DFT results

With r2SCAN+U, we obtain for TiV₂O₆ (space group P4₂/mnm) a volumetric mass density of 4.52 g/cm³ and an energy relative to competing phases of 19 meV per atom. Calculations on inverse spinel MnFe₂O₄ (space group P4₁22) with r2SCAN+U yield a bulk modulus of 183 GPa. In experiments on MnFe2O4 (spinel, Fd-3m), the bulk modulus is 185 GPa. With r2SCAN+U, we obtain for CoB₂O₄ (space group P1) (remark: the magnetic order is undecided) a magnetic moment per atom of 0.00 Bohr magnetons per atom. With r2SCAN, we obtain for BaNi₂Fe₂N₄ (space group P2₁/m) a volumetric mass density of 6.05 g/cm³, an energy relative to competing phases of 83 meV per atom, an energy of cohesion of 4.69 eV per atom and a density of states at the Fermi level of 0.20 per eV per atom. Calculations on HgBeO₂ (space group P2₁) with r2SCAN+rVV10 yield a volumetric mass density of 8.19 g/cm³, an energy relative to competing phases of 149 meV per atom and an energy of cohesion of 4.17 eV per atom. Calculations on Ti₃V₂N₅ (space group P2/c) (double counting: following, bands: pbesol, kelvin: 600) with PBEsol+DMFT at 600 K yield a smaller of the magnetic-ion shares of the valence and conduction band edge states in DMFT, taken as 0 when no gap exists or a wide band sets it of 0.00 %. Calculations on K₄Pt₅I₆Cl₁₂ (space group P-1) with r2SCAN yield a magnetic moment per atom of 0.00 Bohr magnetons per atom. Calculations on NiMnS₂ (space group R3m) with r2SCAN+rVV10 yield a volumetric mass density of 4.65 g/cm³, an energy relative to competing phases of 115 meV per atom, an energy of cohesion of 4.32 eV per atom and a density of states at the Fermi level of 0.29 per eV per atom. Calculations on BiIrO₃ (space group P2₁/m) with r2SCAN+rVV10 yield a volumetric mass density of 11.26 g/cm³, an energy relative to competing phases of 188 meV per atom, an energy of cohesion of 4.68 eV per atom and a density of states at the Fermi level of 0.34 per eV per atom. Calculations on Co₄Pd (space group I4/m) (u: 4.1, double counting: fixed, bands: pbesol, kelvin: 600) with PBEsol+DMFT at 600 K with U = 4.1 eV and a fixed double counting yield a smaller of the magnetic-ion shares of the valence and conduction band edge states in DMFT, taken as 0 when no gap exists or a wide band sets it of 0.00 %. With r2SCAN, we obtain for Y₃MgSn₂ (space group P312) a volumetric mass density of 5.48 g/cm³, an energy relative to competing phases of 97 meV per atom, an energy of cohesion of 4.08 eV per atom and a density of states at the Fermi level of 0.50 per eV per atom. With r2SCAN+U, we obtain for Mg₃Co₉Si₁₆O₃₉(CN)F₉ (space group P1) (remark: the magnetic order is undecided) a magnetic moment per atom of 0.35 Bohr magnetons per atom.